Ga<sub>4</sub>Al<sub>4</sub>N<sub>7</sub>P (Cm, #8), neutral Al monovacancy (V<sub>Al</sub>) (site 2 of 4), supercell size: 32 atoms, reference: pure elements; r2SCAN (remark: doubtful: a label or description may not fit the structure that was computed); formation energy 3.25 eV
Cs2Li2HfSe4 (C222), neutral O interstitial, 36-atom cell, from the pure elements; r2SCAN+rVV10 (remark: doubtful: it includes the strain energy of another functional's geometry); formation energy -1.49 eV
Pd<sub>5</sub>Cu<sub>2</sub>Sb (Fmmm, #69), neutral Pd monovacancy (V<sub>Pd</sub>) (site 1 of 3), supercell size: 32 atoms, reference: pure elements; HSE06 (remark: doubtful: it includes the strain energy of another functional's geometry); formation energy 0.99 eV
TiCl3 (C2/c), neutral Cl vacancy (site 1 of 3), 32-atom cell, Ti-rich; rVV10; formation energy 0.85 eV
Ta2Sn3SSe9 (P3m1), neutral Ta vacancy (site 1 of 2), 45-atom cell, from the pure elements; LDA (remark: doubtful: it includes the strain energy of another functional's geometry); formation energy 2.96 eV
Y<sub>2</sub>CoZn (P4/mmm, #123), neutral Co-on-Zn antisite defect (Co<sub>Zn</sub>), supercell size: 32 atoms, reference: pure elements; SOGGA (remark: doubtful: it includes the strain energy of another functional's geometry); formation energy 1.06 eV
Sr4Zn3Ge (Pmm2), neutral Zn interstitial, 32-atom cell, from the pure elements; PET-OMAD-S (machine-learned potential); formation energy 0.45 eV
La<sub>3</sub>RhIn<sub>3</sub>Sn<sub>2</sub> (P31m, #157), neutral interstitial He (He<sub>i</sub>), supercell size: 27 atoms, reference: pure elements; HSE06 (remark: doubtful: it includes the strain energy of another functional's geometry); formation energy 1.56 eV